First-principles data

CCSD(T)//PBE0-D3(BJ) run on gas-phase reaction TaF4(OEt) → TaHF4 + MeCHO (remark: not checked against measurements) finished: reaction enthalpy at 298 K = 235.2 kJ mol⁻¹
HSE06 on r2SCAN geometries run on amorphous phase of In-Ga-Zn-O with 4:2:3 cation stoichiometry, O atom (bonded to 1 In, 2 Ga and 1 Zn; 3.48 Å from the defect) at an O vacancy (charge 0; the missing O was bonded to 3 In; nearest metals In at 1.6 Å, In at 2.0 Å, In at 2.2 Å, Ga at 3.0 Å and Zn at 3.2 Å) (remark: such values missed their lab check; a learned potential made the glass) finished: oxygen-17 quadrupolar coupling C_Q = -1.60 MHz
r2SCAN+rVV10 run on amorphous SiO2 with 4.1 OH per nm², band of the O-H stretch of hydrogen-bonded OH bonded to Si (the highest in wavenumber of 3 such; one mode per cell) at the reacting site before the step O-H* + HfCl4 → O-HfCl3* + HCl, 1.5 nm² cell (remark: such values missed their lab check in r2SCAN+rVV10; one small patch, and a learned potential made the glass) finished: harmonic frequency = 3679 cm-1, harmonic band position after H → D exchange = 2682 cm-1
r2SCAN on r2SCAN+rVV10 geometries run on Si(100)-2×1 surface saturated with H–Si–Si–NH₂ dimers, all oriented the same way within a row, Cl atom (bonded to Al; one of 3 alike) of intact adsorbed AlCl3, coverage 0.85 per nm² finished: atoms-in-molecules (AIM) charge on Cl in the ground state = -0.81 e, Cl Bader charge (core-hole state, incl. hole charge) = 0.01 e, Bader electrons gained by the adsorbate upon core-hole creation (overestimates the charge transfer) = 0.10, CLS_max − CLS_min for Cl 2p3/2 over like atoms (initial state) = 0.34 eV